Simulation summary

compound & space group & theory & electrons' deformation potential [eV] \\
\hline
rock-salt scandium nitride & Fm$\bar{3}$m & strained cells' levels (r2SCAN, without spin-orbit coupling) & 5.0 \\